{"formula": "reaction Mo(CH3NCH2)(N(CH3)2)3* → Mo(N(CH3)2)3* + CH3NCH2* on Si-terminated Mo3Si(110)", "xc": "RPBE//rev-vdW-DF2", "remark": "this method puts whole depositions too far uphill", "reaction energy relative to isolated adsorbed species, without coadsorbate interactions [eV]": -1.14}